CuNaSe (space group Cmme) / DFT-r2SCAN (remark: doubtful: it relaxed to a cell whose proportions differ from the given one's by over 8%) / photon energy at which the absorption coefficient reaches 10 μm⁻¹ 3.229 eV / reflectivity R(λ = 589 nm) 17.03 % / real part of the complex refractive index at 589 nm 2.405 / imaginary part of the refractive index at 589 nm 0.000 / real part of the complex refractive index at 193 nm 1.559 / imaginary part of the refractive index at 193 nm 1.516
CoMnGe (space group P-62m) / DFT-r2SCAN (remark: doubtful: it relaxed to a cell whose proportions differ from the given one's by over 8%) / frequency of the lowest Γ-point optical mode (negative values denote imaginary frequencies) 93.13 cm^-1
Os3Ba2O8 (space group C2/m) / DFT-r2SCAN / density of electronic states g(E) within roughly 0.4 eV on either side of the Fermi level 0.551 states/eV per atom
Na2O (space group P-3m1) / DFT-r2SCAN (remark: doubtful) / cell parameter along the c axis 4.808 Å
SrGeH6 (space group R-3m) / SOGGA / elastic constant C33 157.2 GPa / elastic constant C44 8.55 GPa / Poisson's ratio νH in the Hill approximation 0.284 / speed of sound (longitudinal, polycrystalline) 4.605 km s⁻¹ / vt (polycrystal) 2.530 km s⁻¹ / Debye temperature from elastic constants 391.8 K
CrMn2Pd (space group Fm-3m) / DFT-r2SCAN (remark: doubtful: the cell is unstable against strain in DFT) / speed of sound (longitudinal, polycrystalline) 4.789 km s⁻¹ / vt (polycrystal) 2.361 km s⁻¹ / Debye temperature from elastic constants 316.1 K
CuCs2F4 (space group I4/mmm) / DFT-HSE06 (remark: doubtful: it includes the strain energy of another functional's geometry) / ΔEf -2.43 eV atom⁻¹
ordered Cd0.6Zn0.4Te (space group I-4m2) / DFT-PBEsol / bulk modulus K 45 GPa
CO2 (carbon dioxide) (space group Pa-3), ε_[110] = +3%, uniaxial / r²SCAN+D3(BJ) / theoretical band-gap energy 7.45 eV
PbTi3O (space group Pm-3m), same cell size and shape as Ti3SnO / DFT-HSE06 / theoretical band-gap energy 0.00 eV
C16H12N8O2 (space group P-1) / PET-OMat-S+D3(BJ) (machine-learned potential) / average volume per atom 9.7 Å3/atom
Hg8S3O2SeTe2 (space group Pmm2), same cell size and shape as Cd8S3O2SeTe2 / DFT-PBEsol / reflectivity R(λ = 589 nm) 29.01 % / real part of the complex refractive index at 589 nm 2.848 / real part of the complex refractive index at 193 nm 1.643 / imaginary part of the refractive index at 193 nm 1.788
Hf2Sr3Se7 (space group I4/mmm) / PET-OMat-S (machine-learned potential) / average volume per atom 29.0 Å3/atom
Hf2N2Se (space group P63/mmc) / SCAN / average volume per atom 14.6 Å3/atom
Ru3LiC (space group Pm-3m) / DFT-PBEsol / frequency of the lowest Γ-point optical mode (negative values denote imaginary frequencies) -82.61 cm^-1
ordered MoOI0.5Cl3.5 (space group P1), under 2 GPa pressure / HLE17 / electron effective mass 1.46 m_e
CrLaH6 (space group R-3m) / DFT-PBEsol (remark: not the ground state) / electron effective mass 0.35 m_e
Ni4MgSb2 (space group R-3m) / MS1 / density of electronic states g(E) within roughly 0.2 eV on either side of the Fermi level 0.578 states/eV per atom
Nb3ScC2P2 (space group P3m1), +1% [1-100] uniaxial strain, lateral dimensions fixed / HISS / theoretical band-gap energy 0.00 eV
PuAl3 (space group Pm-3m) / SevenNet-l3i5 (machine-learned potential) (remark: not the ground state) / average volume per atom 18.3 Å3/atom
AlCo3Ti2 (space group P4/mmm) / MACE-MPA-0 (machine-learned potential) / G_Hill 66.15 GPa / E_VRH 175.5 GPa / elastic constant C11 227.8 GPa / elastic constant C12 157.2 GPa / elastic constant C13 129.8 GPa / elastic constant C33 229.8 GPa
Pb3F4Br2 (space group P-3m1) / DFT-r2SCAN / elastic constant C33 24.82 GPa / elastic constant C44 6.22 GPa
Au3K2CsC6 (space group C2/m) / DFT-HSE06 / ΔEf 0.16 eV atom⁻¹
Ni2YGe2 (space group I4/mmm) / DFT-r2SCAN / density of electronic states g(E) within roughly 0.2 eV on either side of the Fermi level 0.632 states/eV per atom
Fe3Mn (space group Pmma), ε_[100] = +4.5%, uniaxial / DFT-r2SCAN / average volume per atom 12.6 Å3/atom
Ta5W3 (space group Im-3m) / DFT-r2SCAN / ΔEf -0.06 eV atom⁻¹
SnNiCo2 (space group P4/mmm) / DFT-HSE06 / magnetic moment per atom 0.87 Bohr magnetons per atom
In8IrCu3 (space group Pm-3m), under 1.5 GPa pressure / DFT-PBEsol / average volume per atom 20.3 Å3/atom
AlRu2Lu3 (space group P4/mmm), under biaxial strain of -1.2% in the (001) plane / PET-OMAD-S (machine-learned potential) / strain energy per atom 2.992 meV per atom / average in-plane stress (tensile positive) -2.081 GPa
Pb4GeS5 (space group I4) / DFT-HSE06 / theoretical band-gap energy 1.06 eV
C6H9N3S2 (space group P2_1) / DFT (LDA) / theoretical Eg (direct) 1.906 eV
Mo7Ni (space group P2/m) / MACE-MPA-0 (machine-learned potential) / bulk modulus K 277 GPa